YCrTeO6 (P-31c) by r²SCAN => rigidity modulus 80 GPa, elastic modulus 205 GPa
LaMnSbO6 (P312) by r²SCAN (remark: without scattering by spins) => phononic thermal conductivity κ<sub>ph</sub> parallel to the crystallographic a axis at 300 K from the BTE at the r2SCAN level 8.99 W/(m·K), r2SCAN lattice thermal conductivity κ<sub>L</sub> in the b direction at 300 K from the phonon Boltzmann equation 8.99 W/(m·K), κ<sub>L</sub> along c at 300 K (r2SCAN-BTE) 7.04 W/(m·K), isotope-pure κ<sub>ph</sub> at T = 300 K, averaged over directions (BTE, r2SCAN) 8.36 W/(m·K), lattice thermal conductivity along the most conductive direction at 300 K (BTE, r2SCAN) 8.99 W/(m·K)
TeV<sub>3</sub> (#223) by r2SCAN, from the Fermi surface => directionally averaged Drude plasma energy 3.80 eV
Bi<sub>3</sub>OSr<sub>5</sub> (#62), temperature: 300 by r2SCAN+rVV10 (remark: without scattering by electrons; metallic, and in good metals electrons carry most of the heat; the lattice part leaves out scattering by electrons, so may be too high) => lattice thermal conductivity along the most conductive direction at 300 K (BTE, r2SCAN) 0.67 W/(m·K), isotope-pure κ<sub>ph</sub> at T = 300 K, averaged over directions (BTE, r2SCAN) 0.59 W/(m·K), phononic thermal conductivity κ<sub>ph</sub> parallel to the crystallographic a axis at 300 K from the BTE at the r2SCAN level 0.52 W/(m·K), r2SCAN lattice thermal conductivity κ<sub>L</sub> in the b direction at 300 K from the phonon Boltzmann equation 0.67 W/(m·K), κ<sub>L</sub> along c at 300 K (r2SCAN-BTE) 0.57 W/(m·K)